Simulation summary

formula  symmetry  method  result
trigonal W3Fe7Si2  P3m1  r2SCAN  formation energy from the elements -0.10 eV atom⁻¹
tetragonal Li2BeCl4  I-42d  r2SCAN  net magnetic moment μ 0.00 Bohr magnetons per atom